formula	symmetry	system	theory	remark	result
a-MgSiO₃	-	reaction Mg-O + NH3 → Mg-NH2 + H-O of one molecule with one Mg-O bond, at one 2.19 Å bond picked as typical, with the attacked Mg bonded to 6 O, and the leaving O to 1 Si and 3 Mg at angles of 90°, 90° and 99° to the bond	r2SCAN on r2SCAN+rVV10 geometries	barely checked against measurements; a learned potential made the glass; other bonds change too; probably about 0.2 eV too low, to judge by coupled cluster on molecules; the search is unsure in glasses with a metal; leaves out any barrier to the bond's final parting; a higher saddle may lie on the way	TS energy (relative to the isolated molecule and bare glass) 2.21 eV
a-LaAlO₃	-	reaction Al-O + CH3OH → Al-OCH3 + H-O of one molecule with one Al-O bond, mean over 3 typical bonds	rev-vdW-DF2 on r2SCAN+rVV10 geometries	the same calculation in r2SCAN+rVV10 missed its lab check on reaction energies; a learned potential made the glass; the search is unsure in glasses with a metal; many such bonds gave no path; at some sites the attacked bond doesn't fully break	energy change on reaction, starting from the free gas and the gas-free glass (negative when favoured) 2.18 eV
c-boron nitride	-	silicon at an interstitial site, charge +2, no free-carrier scattering, 1e20 defects/cm³	PBEsol (partly with r2SCAN force constants) + T-matrix and Boltzmann transport	the same calculation in r2SCAN missed its lab check on dopants that give free carriers; the defect's scattering is probably a little low; from a small supercell, whose images affect the defect strongly	mean defect-induced phonon scattering rate at 3 THz 7.8 ns⁻¹; mean defect-induced phonon scattering rate at 4 THz 87 ns⁻¹; mean defect-induced phonon scattering rate at 6 THz 290 ns⁻¹; mean defect-induced phonon scattering rate at 8 THz 190 ns⁻¹; mean defect-induced phonon scattering rate at 12 THz 320 ns⁻¹; mean defect-induced phonon scattering rate at 16 THz 230 ns⁻¹
gas-phase chlorination of allyl(dicarbonyl)cyclopentadienylmolybdenum by TiCl₄, giving dicarbonylchlorido(cyclopentadienyl)molybdenum and Ti(CH₂CHCH₂)Cl₃	-	-	PW6B95-D3(BJ)//ωB97X-D3(BJ)	not checked against measurements	enthalpy of the singlet transition state for step 1 of 2 relative to the separated reactants at 298 K 113.8 kJ/mol
α-Al2O3	R-3c	Ca on Al's site next to interstitial Cu, charge +2, spin 1, about C1 symmetry, nucleus: O with 4 Al at 1.90 to 2.14 Å and 1 Cu at 1.92 Å, 1.92 Å from the atom with the most spin	hybrid DFT (HSE06)	-	¹⁷O HFC principal value Aii (lowest in magnitude) -4.50 MHz; intermediate-magnitude principal value of the ¹⁷O hyperfine tensor -4.57 MHz; ¹⁷O principal hyperfine coupling constant (largest in magnitude) -47.4 MHz; core-polarization contribution to the ¹⁷O isotropic hyperfine coupling constant 11.2 MHz
Ge(100)-(2×1), with one OH and one H on each dimer, and every OH on the same side of the row	-	surface O atom (bonded to Ge, and to Ga of the adsorbate; level with the adsorbate-free surface's top heavy atom) beside the adsorbed product of the step O-H* + GaMe3 → O-GaMe2* + CH4, coverage 0.78 per nm²	r2SCAN ΔSCF on r2SCAN+rVV10 geometries	its lab check passed, but had no case like this; the product may have lower forms	binding energy Eb of the oxygen 1s level with respect to the vacuum level of the surface without adsorbates (calibrated to one measured line) 534.25 eV
cubic platinum dialuminide	Fm3̄m, No. 225	vacancy-assisted palladium migration, on Al's site, paired with a vacancy of Al	DFT (r2SCAN)	not checked against measurements	binding energy of the solute–vacancy pair (positive values mean binding) 0.61 eV
bare GaN(101̄0) surface	-	ordered monolayer of the phosphonic acid C4H11O3P (R-PO(OH)2 → RPO3H* + H*, R = butyl, H* on a surface anion), 2.43 molecules per nm², 2 per cell	rev-vdW-DF2	protons moved, so the layer isn't quite the equation's product	tail gauche bond count 0 per cell; mean molecule–substrate bond count 2 per molecule; mean bond length between adsorbate O and surface Ga 1.86 Å
amorphous In-Ga-Zn oxide (In:Ga:Zn = 1:3:2)	-	In atom (with a share of the trapped electrons; neighbours O at 2.17, 2.24, 2.31, 2.40 and 2.61 Å; nearest metal Zn at 2.62 Å; 2.95 Å from the defect) at interstitial H (charge -1; as a hydroxyl; nearest metals Zn at 2.4 Å, Ga at 2.4 Å, In at 2.7 Å, Zn at 2.8 Å and Zn at 2.8 Å)	LAK on r2SCAN geometries	such values missed their lab check, which had only other elements; a learned potential made the glass; metals trap two of the electrons, and in HSE06 such forms are almost never as stable as charge +1	indium-115 quadrupolar coupling C_Q -343 MHz; quadrupolar asymmetry 0.67
a-HfSiO₄	-	reaction Si-O + H2S → Si-SH + H-O of one molecule with one Si-O bond, at one 1.61 Å bond picked for a low transition state and for a low product, with the attacked Si bonded to 4 O, and the leaving O to 1 Si and 1 Hf at an angle of 137° to the bond, with the molecule beside it, before it reacts	r2SCAN+rVV10	a learned potential made the glass; other bonds change too	d(Si–O) between the attacked and leaving atoms 1.62 Å; Si···S separation of the attacked centre and the guest molecule's S 3.53 Å; internuclear distance r from the transferred H to the S of the attacking molecule 1.35 Å; O···H distance (leaving atom to transferred atom) 2.77 Å
amorphous multicomponent oxide with In, Ga and Zn cations in a mole ratio of 1:3:6	-	Zn atom (bonded to 5 O; 2.47 Å from the defect) at interstitial H (charge +1; as a hydroxyl; nearest metals Zn at 2.4 Å, Zn at 2.4 Å, Zn at 2.5 Å, In at 2.8 Å and Ga at 2.8 Å)	LAK on r2SCAN geometries	such values missed their lab check; a learned potential made the glass; includes a lasting rearrangement of the glass	C_Q(⁶⁷Zn) 22.0 MHz
NiSi	Pnma	randomly placed In atoms on Si sites, 3.1 per 100 lattice sites, or 6% of the Si sites	LDA on PBEsol geometries	-	electronic density of states at the Fermi energy, N(EF) 0.27 states/(eV atom)
H-passivated Si(100)-2×1 surface made up of H–Si–Si–H dimers	-	band of the C-C stretch of CH bonded to two C (mixed with the bend of CH bonded to two C; the 2nd highest in wavenumber of 3 such; one mode per cell) at the reacting site after the step Si-H* + CoCp2 → Si-C5H5* + CoH(C5H5), 1.2 nm² cell	r2SCAN+rVV10	not checked against measurements; the product may have lower forms	surface-normal component of the infrared intensity per cell 1.0 km/mol
nitrogen on the oxygen site with added hydrogen near the interface of a-Al₂O₃ on a-InGaZn₄O₇	-	2.2 Å into the amorphous InGaZn4O7 from interface 1	HISS	one site in one model; includes a wider rearrangement of the stack; the passivant doesn't stay bonded at the defect; its depth differs with its charge; not checked against measurements	ΔE_pass relative to H₂ molecules, EF at mid-gap of a-InGaZn₄O₇ (negative = exothermic) -1.52 eV
gaseous InCl(NEtMe)	-	name: chloro(ethylmethylamido)indium	binary-encounter-Bethe (BEB) theory on Hartree-Fock orbitals with an ωB97M-V threshold	this method missed its lab check	maximum total electron-impact ionization cross section 17.4 Å²
gas-phase abstraction Ni(Me-amd)2 + H → Ni(CH3NC(CH3)NCH2)(Me-amd) + H2	-	Me-amd: N,N'-dimethylacetamidinate	transition-state theory with Eckart tunneling on ωB97M-V//ωB97X-D3(BJ)	not checked against measurements; spin-contaminated	base-10 logarithm of the high-pressure-limit probability of reaction per collision at 100 °C -2.9; base-10 logarithm of the high-pressure-limit probability of reaction per collision at 200 °C -2.8; base-10 logarithm of the high-pressure-limit probability of reaction per collision at 300 °C -2.7; base-10 logarithm of the high-pressure-limit probability of reaction per collision at 400 °C -2.7